We ran HSE06 on Pt₂AuCu (space group P4/mmm) and found that its formation energy per atom is -0.06 eV/atom.

When K₂RbSc₃Te₆ (space group Cm) is calculated with PET-MAD-S 1.6+D3(BJ) (machine-learned potential), the formation energy per atom is -1.51 eV/atom.

We ran r²SCAN+D3(BJ) on Hf₃S₅Te (space group R3) and found that its formation energy per atom is -1.73 eV/atom.

We ran LDA on LaAuAl₆ (space group P4/mmm) and found that its formation energy per atom is -0.41 eV/atom.